DFT results

[HSE06] ZrMg2Ga in I4/mmm: lowest optical phonon at the zone centre (negative if imaginary) = 111.4 cm⁻¹
[EV93] YLiO2 in R-3m, no. 166: electron effective mass = 0.56 m_e
[M06-SX] Be2CdZn2S5 in R3m, no. 160: theoretical band gap = 3.41 eV
[PBEsol] Y3LuB4 in Cm, +1.6% biaxial strain in the (001) plane (remark: without LO-TO splitting): highest zone-center phonon = 910 cm-1
[r2SCAN] Mg6SnO8 in Fm-3m: lattice constant a = 8.537 Å, density = 4.191 g/cm³, mean distance to the nearest neighbour = 2.091 Å
[PBEsol] BaScAgS2Se in Cmcm, no. 63: theoretical band gap = 0.96 eV
[PBEsol] Ti4O5 in I4/m (remark: doubtful): lowest optical phonon at the zone centre (negative if imaginary) = 84.10 cm⁻¹
[r2SCAN] LiZn2AlS4 in I-42m, no. 121 (remark: without LO-TO splitting): highest zone-center phonon = 438 cm-1